amorphous InGaZnO4, O atom (bonded to 2 In, 1 Ga and 1 Zn; 2.94 Å from the defect) at an O vacancy holding one H (charge +1; as H on metal; the missing O was bonded to 3 In and 1 Zn; nearest metals Zn at 2.1 Å, In at 2.1 Å, In at 2.6 Å, In at 2.8 Å and Ga at 3.0 Å) by r2SCAN (remark: such values missed their lab check; a learned potential made the glass; the structure isn't a minimum in HSE06) → electric quadrupole coupling constant C_Q of the O-17 nucleus 2.15 MHz, η (EFG) 0.20